DFT (PBEsol) gives TiSi (#65) a d_max from Ti to its first coordination shell of 2.796 Å.
DFT (PBEsol) predicts that VTiNb2O8 (#47) has a d_max from Ti to its first coordination shell of 2.028 Å.
DFT (PBEsol) gives NbTiGe2 (#38) ((100) in-plane biaxial strain of +0.75%) a d_max from Ti to its first coordination shell of 3.083 Å and an ε⊥ (normal to the (100) plane) of -0.602 %.
DFT (r2SCAN) predicts that MoTi3N2 (#44) ((100) in-plane biaxial strain of -2%) has a d_max from Ti to its first coordination shell of 2.130 Å and an ε⊥ (normal to the (100) plane) of 2.086 %.
DFT (PBEsol) gives Al5NiTi2 (#3) (under an applied pressure of 4 GPa) a d_max from Ti to its first coordination shell of 2.849 Å and a relative volume change of -3.285 %.
DFT (PBEsol) predicts that ordered Zr0.25Ti0.75Si (#6) ((001) in-plane biaxial strain of +1.2%) has a d_max from Ti to its first coordination shell of 2.824 Å and an ε⊥ (normal to the (001) plane) of -1.013 %.
DFT (PBEsol) gives Ir3TiO8 (#65) a d_max from Ti to its first coordination shell of 1.960 Å.
DFT (PBEsol) predicts that ordered Hf0.5Ti0.5O2 (#12) ((001) in-plane biaxial strain of -1.6%) has a d_max from Ti to its first coordination shell of 1.985 Å and an ε⊥ (normal to the (001) plane) of 1.695 %.
DFT (r2SCAN) predicts that VTiSi4 (#13) (uniaxial strain ∥ [100]: +1%) has a d_max from Ti to its first coordination shell of 2.755 Å and an average transverse strain of -0.259 %.
DFT (PBEsol) gives ordered Hf0.25Zr0.5Ti0.25O2 (#6) ((100) in-plane biaxial strain of -0.75%) a d_max from Ti to its first coordination shell of 2.292 Å and an ε⊥ (normal to the (100) plane) of 0.443 %.
DFT (PBE) predicts that Ti4CoAl7 (Imm2) (-1.5% biaxial strain in the (001) plane) has a d_max from Ti to its first coordination shell of 3.021 Å and an ε⊥ (normal to the (001) plane) of 1.028 %.
DFT (PBE) predicts that ordered Hf0.5Zr0.25Ti0.25O2 (#25) (under an applied pressure of 5 GPa) has a d_max from Ti to its first coordination shell of 1.987 Å and a relative volume change of -2.820 %.
DFT (r2SCAN) predicts that Ti2V2Si3Ge (Pm) (+2.4% uniaxial strain along [100]) has a d_max from Ti to its first coordination shell of 2.823 Å and an average transverse strain of -0.601 %.
DFT (PBE) gives ordered Zr0.5Ti0.5Si2 (#22) (uniaxial strain ∥ [100]: -1.2%) a d_max from Ti to its first coordination shell of 3.302 Å and an average transverse strain of 0.196 %.
DFT (PBEsol) gives orthorhombic TiBaO3 (uniaxial strain ∥ [010]: +1%) a d_max from Ti to its first coordination shell of 2.195 Å and an average transverse strain of -0.116 %.
DFT (PBEsol) predicts that TiW (Cmmm) (-2% biaxial strain in the (001) plane) has a d_max from Ti to its first coordination shell of 2.731 Å and an ε⊥ (normal to the (001) plane) of 2.395 %.
DFT (PBE) gives Re2TiTa (#10) ((001) in-plane biaxial strain of -1%) a d_max from Ti to its first coordination shell of 2.801 Å and an ε⊥ (normal to the (001) plane) of 1.073 %.
DFT (PBEsol) predicts that Ti2TaNbW4 (P2/m) (+0.75% uniaxial strain along [100]) has a d_max from Ti to its first coordination shell of 2.791 Å and an average transverse strain of -0.268 %.
DFT (PBEsol) predicts that baddeleyite-type TiO2 (P21/c) (+2% biaxial strain in the (100) plane) has a d_max from Ti to its first coordination shell of 2.297 Å and an ε⊥ (normal to the (100) plane) of -0.977 %.
DFT (LDA) predicts that ordered TiGa0.5Al0.5 (#25) (uniaxial strain ∥ [100]: +3%) (remark: doubtful) has a d_max from Ti to its first coordination shell of 2.845 Å.
DFT (PBE) predicts that SnTi2Pb3O9 (#8) (uniaxial strain ∥ [001]: -3%) has a d_max from Ti to its first coordination shell of 1.747 Å and an average transverse strain of 0.307 %.
DFT (PBEsol) predicts that TiGe2O6 (#21) (under an applied pressure of 5 GPa) has a d_max from Ti to its first coordination shell of 1.779 Å and a relative volume change of -5.449 %.
DFT (r2SCAN) gives TiNbMoSi6 (P2) (+1.5% biaxial strain in the (001) plane) a d_max from Ti to its first coordination shell of 2.851 Å and an ε⊥ (normal to the (001) plane) of -0.588 %.
DFT (PBEsol) predicts that Co4Nb2TaTi (#38) (uniaxial strain ∥ [001]: -0.8%) has a d_max from Ti to its first coordination shell of 2.846 Å and an average transverse strain of 0.304 %.